Calculated properties

a-InGaZnO4, Zn atom (bonded to 4 O; to 5 O without the defect; 2.14 Å from the defect) at an O vacancy (charge +2; the missing O was bonded to 2 In and 1 Zn; nearest metals Zn at 2.1 Å, In at 2.2 Å, In at 2.4 Å, Ga at 3.1 Å and Ga at 3.4 Å) / r2SCAN (remark: such values missed their lab check; a learned potential made the glass; the sign means little, as η is near 1) / C_Q (e²qQ/h) of ⁶⁷Zn: -20.9 MHz / quadrupolar asymmetry parameter η_Q: 0.99